[r2SCAN on r2SCAN+rVV10 geometries] 2H-WS₂:Cl (P63/mmc, [Cl] = 5.7×10²⁰ cm⁻³, 1.56% of S sites), layered bulk, neutral dopants in a periodic supercell, undoped r2SCAN+rVV10 lattice parameters, without SOC (remark: not checked against measurements): share of the conduction band edge on Cl = 2.4 %, spin splitting of the conduction band edge (minority minus majority) = 0.012 eV